Simulation summary

formula, symmetry, case, theory, remark, result
non-crystalline In–Ga–Zn oxide with [In]:[Ga]:[Zn] = 1:1:2, -, "O atom (bonded to 2 In and 2 Zn; 2.58 Å from the defect) at an O vacancy with one H 2.1 Å away (charge -1; as H on metal; the missing O was bonded to 2 Ga and 1 Zn; the metals nearest to the vacant site are Ga at 1.4 Å, Ga at 1.4 Å, Zn at 2.1 Å, In at 3.1 Å and Zn at 3.1 Å)", r²SCAN, "such values missed their lab check; a learned potential made the glass; metals trap two of the electrons, and in HSE06 such forms are almost never as stable as charge +1", C_Q (e²qQ/h) of ¹⁷O 1.67 MHz; electric field gradient asymmetry parameter 0.35
the reaction SiFI* → SiI* + F* on Si-terminated HfSi(210) (axes b < c < a), -, -, harmonic transition-state theory on rev-vdW-DF2, this method missed its lab check on barriers, "log10 of the forward rate constant in s⁻¹ at 200 °C 10.2; log10 of the forward rate constant in s⁻¹ at 300 °C 10.6; log10 of the forward rate constant in s⁻¹ at 400 °C 11.0; log₁₀(k_−1/s⁻¹), reverse step, per site with θ = 1 for each reacting adsorbate, T = 300 °C 7.8"
(101) surface of α-cristobalite SiO2 with 4.9 Q³ silanols/nm², -, "band of the bend of SH bonded to Hf (one mode per cell) at the reacting site after the step O-HfI3* + H2S → O-HfI2(SH)* + HI (earlier: HfI4 binds at O-H and loses I as HI), cell covering 1.6 square nanometres", GGA-PBEsol, such values missed their lab check in r2SCAN+rVV10; the product may have lower forms, wave number (harmonic) 576 cm^-1
wurtzite AlN, P63mc, "Si on Al's site next to interstitial N, charge -1, spin 1/2, about C1 symmetry, nucleus: Al with 4 N at 1.86 to 1.90 Å, 4.98 Å from the atom with the most spin", PBEsol on HSE06 geometries, this charge is never the stable one, ²⁷Al nuclear quadrupole coupling constant (NQCC) 2.65 MHz; net unpaired spin inside the atomic Voronoi polyhedron 0.008 electrons
Ag, Fm-3m, "vacancy-mediated migration of K, substituting for Ag, as a complex with a vacant Ag site", optB86b-vdW on r2SCAN geometries, not checked against measurements, "migration barrier in all three dimensions 0.67 eV; energy of the highest solute–vacancy exchange transition state above the lowest-energy solute–vacancy pair 0.04 eV; vacancy–solute binding energy, positive for attraction 0.41 eV"
elementary step Al(CH3)3* → Al(CH3)2* + CH3* on IrAl(110) (Al/Ir termination) precovered with 7.8 CH3 per nm², -, 1.02 nm² of surface per periodic cell, harmonic transition-state theory on rev-vdW-DF2, "this method missed its lab check on clean surfaces' barriers; the surface itself rearranges; the layer rearranges into a higher form than its reference, and a lower one may exist; getting through the layer probably has a higher barrier; no saddle was found on the path", "log10 γ (reaction probability per gas-phase collision with the surface, no blocking by the layer, 300 °C) -18.7"
amorphous In-Ga mixed oxide with a molar In-to-Ga ratio of 1:1, -, "O atom (bonded to 2 In and 1 Ga at 1.87 to 2.12 Å), no defects, quench #8", r2SCAN with semicore states, such values missed their lab check; a learned potential made the glass, C_Q (e²qQ/h) of ¹⁷O 6.29 MHz
hydroxylated rutile SnO2(110) with surface densities of 4.7 terminal and 4.7 bridging OH per nm², -, "O atom (in C2F3O2; bonded to C; accepting an H bond from O) of the adsorbed product of the step OH* + CF3COOH → O2CCF3* + H2O, at a coverage of 0.78/nm²", PBEsol ΔSCF on r2SCAN+rVV10 geometries, not checked against measurements; the product may have lower forms, O 1s XPS chemical shift referenced to the O atom bonded to C in the free CF3COOH molecule -2.17 eV
non-crystalline In–Ga–Zn oxide with [In]:[Ga]:[Zn] = 2:1:3, -, "Zn atom (bonded to 4 O; 2.73 Å from the defect) at an O vacancy (charge +2; the missing O was bonded to 2 Ga and 1 Zn; nearest metals Ga at 1.4 Å, Zn at 2.2 Å, Ga at 2.5 Å, Zn at 2.7 Å and Zn at 2.8 Å)", r²SCAN, such values missed their lab check; a learned potential made the glass; includes a lasting rearrangement of the glass, ⁶⁷Zn quadrupolar coupling constant C_Q -15.4 MHz; electric field gradient asymmetry parameter 0.70
Ga DB backed by three N atoms near the interface of SiO2 with the polar faces of GaN, -, "0.7 Å into the GaN from interface 1, the Ga face, (0001), of GaN against SiO2, total charge 0, reaction: among the atoms of Ga-H + NH3, a step that breaks Ga-H and N-H and forms Ga-N and H-H", HSE, one path at one site in one model; not checked against measurements, "reaction energy, ΔE 1.27 eV"
amorphous Ga-Zn oxide (Ga:Zn = 2:1), -, "O atom (neighbours Ga at 1.87 Å (which has 4 O), Ga at 1.94 Å (3 O), Zn at 1.94 Å (3 O); 2.87 Å from the defect) at an O vacancy (charge +1; the missing O was bonded to 2 Ga and 1 Zn; nearest metals Ga at 1.9 Å, Zn at 2.5 Å, Zn at 2.9 Å, Ga at 3.2 Å and Ga at 3.5 Å)", HSE06 on r2SCAN geometries, not checked against measurements; a learned potential made the glass; this form is never the stable one in HSE06, ¹⁷O Fermi contact term -160 MHz; principal value of A(¹⁷O) with the smallest magnitude -148 MHz; intermediate-magnitude ¹⁷O A-tensor principal component -150 MHz; ¹⁷O hyperfine coupling Azz (largest-magnitude principal value) -182 MHz
OH-terminated α-Al2O3(0001) with 15.3 bridging OH nm⁻², -, "band of the Al-O stretch of OH bonded to two Al (one mode per cell) at the reacting site after the step O-H* + SiCl4 → O-SiCl3* + HCl, cell covering 1.4 square nanometres", r2SCAN+rVV10, the product may have lower forms, avg. bond length (stretching bonds) 1.806 angstrom; Cartesian IFC between the bonded atoms in the bond direction 11.5 eV/Å²
CO-precovered Ru(0001) (7.9 CO per nm²) with adsorbed (CH3)3CNH2, -, 1.02 nm² of surface per periodic cell, RPBE//rev-vdW-DF2, the same calculation in rev-vdW-DF2 missed its lab check on clean surfaces, adsorption energy ΔE_ads (exothermic negative) 0.50 eV; adsorption energy relative to that on the clean surface (positive = destabilized) 0.80 eV
"single Zn atom adsorbed at an A-type, square-microfaceted step of Au(111)", -, -, transition-state theory on r2SCAN+rVV10, "this method missed its lab check on barriers; the prefactor is assumed, and may be tenfold off; only a scale, as the barrier is under 3 kT", rate constant k(25 °C) per path for descent of the step by the exchange mechanism 2.1e+11 s⁻¹; rate constant k(100 °C) per path for descent of the step by the exchange mechanism 3.3e+11 s⁻¹; rate constant k(250 °C) per path for descent of the step by the exchange mechanism 5.4e+11 s⁻¹; rate constant k(400 °C) per path for descent of the step by the exchange mechanism 7.2e+11 s⁻¹
Ni2Si, Pnma, "Pt migration by the vacancy mechanism, on Ni's site, paired with a vacancy of Ni, axes b < a < c, rich limits set by the pure elements or spontaneous vacancies, ignoring other compounds", optB86b-vdW on r2SCAN geometries, the same calculation in r2SCAN missed its lab check; diffusion in real samples may be far faster, "activation energy of diffusion with equilibrium vacancies, Ni-rich 2.28 eV; activation energy of diffusion with equilibrium vacancies, Si-rich 1.48 eV"
diffusion of B along the coincidence interface between Ir(111) and N-terminated TiN(111), -, "16:13 heterointerface supercell, azimuthal angle 13.9°, misfit strain of 0.8% and 0.8% accommodated in TiN", r²SCAN, this method missed its lab check; an idealized interface, E(substitutional B) − E(most stable B state there) 0.00 eV; energy of B in the interstitial position above its ground-state configuration there 0.34 eV